DFT results

We ran r²SCAN on substitutional As on the Ge site (AsGe) (4-fold site) in BaIrGe$_3$ (I4mm, no. 107) (site fraction 1/15) and found that its lattice constant a is 4.561 Å, its lattice constant c is 10.23 Å, its mean distance from the doped site to its 4 nearest neighbours is 2.663 Å and its change in volume per atom is -0.076 %.
We ran r²SCAN on Zr3AlN2 (P63/mmc) and found that its lattice constant a is 3.228 Å and its lattice constant c is 19.81 Å.
We ran r²SCAN on Fe$_5$Co$_4$ (I4/mmm, no. 139) and found that its lattice constant a is 8.529 Å, its lattice constant c is 2.823 Å, its density is 8.326 g/cm³, its mean distance to the nearest neighbour is 2.443 Å and its shortest distance between two atoms is 2.441 Å.
We ran r²SCAN on In5AlAs6 (Pm) and found that its lattice constant a is 7.393 Å, its lattice constant b is 4.266 Å and its lattice constant c is 10.45 Å.
When P substituting for N in KCN (Pmmn) (1 in 8) is calculated with HSE06, the lattice constant a is 4.320 Å, the lattice constant b is 6.289 Å, the lattice constant c is 5.393 Å, the mean distance from the doped site to its nearest neighbour is 1.575 Å and the change in volume per atom is 5.531 %.
When substitutional Zn on the Mn site (ZnMn) (site 1 of 2) in Mn$_2$CoNi (I$\bar{4}$m2, no. 119) (site fraction 1/16) is calculated with PBEsol (remark: doubtful), the lattice constant a is 3.476 Å, the lattice constant c is 7.054 Å, the mean distance from the doped site to its 12 nearest neighbours is 2.493 Å and the change in volume per atom is -0.525 %.
When a (001) film of La2SnO (about 9 Å thick (on the ordered crystal's own axes)) is calculated with PBEsol, the lattice constant a is 4.714 Å, the mean distance to the nearest neighbour is 2.588 Å and the height between the outermost atoms is 6.121 Å.
When substitutional Al on the Sn site (AlSn) in TiSnSe$_4$ (P$\bar{3}$m1, no. 164) (site fraction 1/6) is calculated with r2SCAN+D3(BJ), the lattice constant a is 3.671 Å, the lattice constant c is 24.29 Å, the mean distance from the doped site to its 6 nearest neighbours is 2.559 Å and the change in volume per atom is -2.354 %.
We ran r²SCAN on chalcopyrite magnesium germanium diphosphide and found that its lattice constant a is 5.757 Å and its lattice constant c is 10.62 Å.
When Pt2S2SeTe (P3m1) is calculated with r2SCAN+D3(BJ), the lattice constant a is 3.708 Å and the lattice constant c is 20.99 Å.
When Mg7In2Ga2 (C2/m) is calculated with r²SCAN, the lattice constant a is 6.935 Å, the lattice constant b is 8.510 Å and the lattice constant c is 8.513 Å.
We ran r²SCAN on substitutional P on the Zn site (PZn) in zinc metagermanate (Pnma, no. 62) (x_P = 12.5%) and found that its lattice constant a is 5.187 Å, its lattice constant b is 7.360 Å, its lattice constant c is 5.021 Å, its mean distance from the doped site to its 4 nearest neighbours is 1.938 Å and its change in volume per atom is 3.389 %.